Computed values

ordered Ge₀.₅Sn₀.₅O₂ (No. 216) / BLYP (remark: doubtful) / orientationally averaged effective hole mass (harmonic average) 2.662 mₑ
rock-salt barium selenide, at p = 1.5 GPa / DFT-PBEsol / orientationally averaged effective hole mass (harmonic average) 0.450 mₑ / T_m 2342 K [measured: BaSe (Fm-3m) at ambient pressure: melting point 2053 K (phase diagram)]
Cs2RbInF6 (Fm-3m), -1.5% uniaxial strain along [111] / DFT-PBEsol (remark: doubtful) / orientationally averaged effective hole mass (harmonic average) 1.785 mₑ
Cd3Sn3SSe5 (P3m1) / revPBE / orientationally averaged effective hole mass (harmonic average) 0.903 mₑ